Task: estimate the PBEsol result for germanium atoms randomly occupying ruthenium lattice sites in Ru [#194] (N_defects/N_sites = 3.1/100).
Answer: RMS atomic displacement from lattice sites 0.03 Å and largest eigenvalue of the strain tensor relative to the volume-matched perfect crystal, in any cell, accurate to within 2 points 0.2 %